Simulation summary

According to r2SCAN on HSE06 geometries, interstitial O in A-type La2O3 (charge +1, spin 1/2, about Ci symmetry, nucleus: La with 7 O at 2.37 to 2.75 Å, 4.11 Å from the atom with the most spin, mean of 2 alike) (remark: this charge is never the stable one; the isotropic part lacks core polarization) has a ¹³⁹La isotropic hyperfine coupling constant of 0.87 MHz and a ¹³⁹La dipolar hyperfine term A_dip (A∥ = A_iso + 2A_dip) of 0.64 MHz.